Computed values

formula; symmetry; method; result
hexagonal Al3LaC3; P6_3/mmc; PET-MAD-S 1.6 (machine-learned potential); "elastic stiffness c44 117.0 GPa; polycrystalline Poisson's ratio ν (Hill average) 0.178; longitudinal sound velocity vl (polycrystalline) 8.037 km/s; transverse acoustic velocity vT in polycrystalline form 5.032 km/s; θD from the mean sound velocity 694.0 K"
hexagonal AlNaNH; P6_3mc; PET-OMat-S (machine-learned potential); "elastic stiffness c44 44.67 GPa; polycrystalline Poisson's ratio ν (Hill average) 0.222; longitudinal sound velocity vl (polycrystalline) 8.043 km/s; transverse acoustic velocity vT in polycrystalline form 4.805 km/s; θD from the mean sound velocity 699.6 K"
Sc3AlO6; R-3; MACE-MPA-0 (machine-learned potential); "elastic stiffness c44 84.19 GPa; polycrystalline Poisson's ratio ν (Hill average) 0.285; longitudinal sound velocity vl (polycrystalline) 8.580 km/s; transverse acoustic velocity vT in polycrystalline form 4.705 km/s; θD from the mean sound velocity 695.3 K"
tetragonal AlPdMg4; I422; PET-OMat-S (machine-learned potential); "elastic stiffness c44 29.55 GPa; polycrystalline Poisson's ratio ν (Hill average) 0.355"
tetragonal AuPd2Sc3; P4/mmm; MACE-MPA-0 (machine-learned potential); "elastic stiffness c44 40.12 GPa; polycrystalline Poisson's ratio ν (Hill average) 0.338; longitudinal sound velocity vl (polycrystalline) 4.115 km/s; transverse acoustic velocity vT in polycrystalline form 2.038 km/s; θD from the mean sound velocity 256.5 K"
Mg2AgAu4; I4/mmm; PET-OMat-S (machine-learned potential); "elastic stiffness c44 35.20 GPa; polycrystalline Poisson's ratio ν (Hill average) 0.378; longitudinal sound velocity vl (polycrystalline) 3.244 km/s; transverse acoustic velocity vT in polycrystalline form 1.437 km/s; θD from the mean sound velocity 180.0 K"
tetragonal ZnY4Si3; P4/mmm; PET-OMat-S (machine-learned potential); "elastic stiffness c44 18.64 GPa; polycrystalline Poisson's ratio ν (Hill average) 0.375; longitudinal sound velocity vl (polycrystalline) 4.434 km/s; transverse acoustic velocity vT in polycrystalline form 1.985 km/s; θD from the mean sound velocity 238.5 K"
rhombohedral perovskite AlBiO3; -; r²SCAN; "elastic stiffness c44 61.63 GPa; polycrystalline Poisson's ratio ν (Hill average) 0.266; longitudinal sound velocity vl (polycrystalline) 5.344 km/s; transverse acoustic velocity vT in polycrystalline form 3.019 km/s; θD from the mean sound velocity 448.2 K"
rhombohedral BaAsH; R3m; PET-MAD-S 1.6 (machine-learned potential); "elastic stiffness c44 27.29 GPa; polycrystalline Poisson's ratio ν (Hill average) 0.256; longitudinal sound velocity vl (polycrystalline) 3.620 km/s; transverse acoustic velocity vT in polycrystalline form 2.073 km/s; θD from the mean sound velocity 231.4 K"
SrZn2AlSi; I4mm; PET-OMat-S (machine-learned potential); "elastic stiffness c44 46.53 GPa; polycrystalline Poisson's ratio ν (Hill average) 0.201; longitudinal sound velocity vl (polycrystalline) 4.910 km/s; transverse acoustic velocity vT in polycrystalline form 3.005 km/s; θD from the mean sound velocity 362.1 K"
MgCd6Se5Te2; R3m; MACE-MPA-0 (machine-learned potential); "elastic stiffness c44 11.16 GPa; polycrystalline Poisson's ratio ν (Hill average) 0.345; longitudinal sound velocity vl (polycrystalline) 3.307 km/s; transverse acoustic velocity vT in polycrystalline form 1.608 km/s; θD from the mean sound velocity 169.8 K"
tetragonal Cu2HfCa; P4/mmm; PET-OMat-S (machine-learned potential); "elastic stiffness c44 28.98 GPa; polycrystalline Poisson's ratio ν (Hill average) 0.294; longitudinal sound velocity vl (polycrystalline) 3.835 km/s; transverse acoustic velocity vT in polycrystalline form 2.073 km/s; θD from the mean sound velocity 256.2 K"
Mg3BN3; P4/mmm; PET-OMat-S (machine-learned potential); "elastic stiffness c44 35.95 GPa; polycrystalline Poisson's ratio ν (Hill average) 0.287"
Hf3TiP4; P3m1; MACE-MPA-0 (machine-learned potential); "elastic stiffness c44 131.0 GPa; polycrystalline Poisson's ratio ν (Hill average) 0.232; longitudinal sound velocity vl (polycrystalline) 5.298 km/s; transverse acoustic velocity vT in polycrystalline form 3.130 km/s; θD from the mean sound velocity 399.4 K"
cubic Ca3PBr3; Pm-3m; PBEsol; "elastic stiffness c44 18.57 GPa; polycrystalline Poisson's ratio ν (Hill average) 0.235; longitudinal sound velocity vl (polycrystalline) 4.735 km/s; transverse acoustic velocity vT in polycrystalline form 2.786 km/s; θD from the mean sound velocity 303.0 K"
HgGaSe2; R-3m; PET-OMAD-S (machine-learned potential); "elastic stiffness c44 21.46 GPa; polycrystalline Poisson's ratio ν (Hill average) 0.344; longitudinal sound velocity vl (polycrystalline) 3.403 km/s; transverse acoustic velocity vT in polycrystalline form 1.660 km/s; θD from the mean sound velocity 200.4 K"
tetragonal InRhIrTi; I-4m2; PET-OMAD-S (machine-learned potential); "elastic stiffness c44 101.0 GPa; polycrystalline Poisson's ratio ν (Hill average) 0.322; longitudinal sound velocity vl (polycrystalline) 5.029 km/s; transverse acoustic velocity vT in polycrystalline form 2.579 km/s; θD from the mean sound velocity 346.1 K"
rhombohedral Al2In5As7; R3m; PET-OMat-S (machine-learned potential); "elastic stiffness c44 25.37 GPa; polycrystalline Poisson's ratio ν (Hill average) 0.272; Vickers hardness (empirical model) 4.288 GPa; longitudinal sound velocity vl (polycrystalline) 4.294 km/s; transverse acoustic velocity vT in polycrystalline form 2.403 km/s; θD from the mean sound velocity 262.9 K"
Sn6SiC; P3m1; PET-OMAD-S (machine-learned potential); "elastic stiffness c44 9.77 GPa; polycrystalline Poisson's ratio ν (Hill average) 0.370; Vickers hardness (empirical model) 2.252 GPa; longitudinal sound velocity vl (polycrystalline) 3.579 km/s; transverse acoustic velocity vT in polycrystalline form 1.623 km/s; θD from the mean sound velocity 180.3 K"
tetragonal Mo4Al; I4/m; EAM (force field); "elastic stiffness c44 80.93 GPa; polycrystalline Poisson's ratio ν (Hill average) 0.293; longitudinal sound velocity vl (polycrystalline) 5.883 km/s; transverse acoustic velocity vT in polycrystalline form 3.184 km/s; θD from the mean sound velocity 419.9 K"
LaAuCu2; R3m; SevenNet-0 (machine-learned potential); "elastic stiffness c44 21.06 GPa; polycrystalline Poisson's ratio ν (Hill average) 0.372; longitudinal sound velocity vl (polycrystalline) 3.474 km/s; transverse acoustic velocity vT in polycrystalline form 1.571 km/s; θD from the mean sound velocity 193.1 K"
tetragonal ordered InP0.4As0.4Sb0.2; I-4m2; PET-OMAD-S (machine-learned potential); "elastic stiffness c44 33.28 GPa; polycrystalline Poisson's ratio ν (Hill average) 0.303; Vickers hardness (empirical model) 3.728 GPa; longitudinal sound velocity vl (polycrystalline) 4.047 km/s; transverse acoustic velocity vT in polycrystalline form 2.151 km/s; θD from the mean sound velocity 235.0 K"
cubic AuPdYMg; F-43m; LDA; "elastic stiffness c44 19.46 GPa; polycrystalline Poisson's ratio ν (Hill average) 0.409; longitudinal sound velocity vl (polycrystalline) 3.804 km/s; transverse acoustic velocity vT in polycrystalline form 1.491 km/s; θD from the mean sound velocity 189.9 K"
rhombohedral TlCsBr2; R-3m; PET-OMAD-S (machine-learned potential); "elastic stiffness c44 12.20 GPa; polycrystalline Poisson's ratio ν (Hill average) 0.331; longitudinal sound velocity vl (polycrystalline) 2.239 km/s; transverse acoustic velocity vT in polycrystalline form 1.126 km/s; θD from the mean sound velocity 109.6 K"